Computed values

## α-cristobalite SiO2(101) with a single-silanol density of 4.9 nm⁻², band of the bend of OH bonded to Si (mixed with the motion of the slab's own bonds; Si-O stretch of OH bonded to Si; the lower in wavenumber of 2 such; 2 modes per cell) at the reacting site before the step O-HfCl3* + MeNH2 → O-HfCl2(NHMe)* + HCl (earlier: HfCl4 binds at O-H and loses Cl as HCl), simulation cell of 1.6 nm²
rev-vdW-DF2 results
remark: not checked against measurements; less sure, as it couples to atoms that were held
out-of-plane IR intensity per cell: 100 km/mol

## Si(100)-(2×1):H with one H bonded to each Si of every dimer, band of the skeletal bend at N bonded to two C and Si (mixed with the motion of the slab's own bonds; one mode per cell) at the reacting site after the step Si-H* + Hf(NEtMe)4 → Si-NEtMe* + HfH(NEtMe)3, simulation cell of 1.2 nm²
PBEsol results
remark: not checked against measurements; the product may have lower forms; less sure, as it couples to atoms that were held
out-of-plane IR intensity per cell: 0.4 km/mol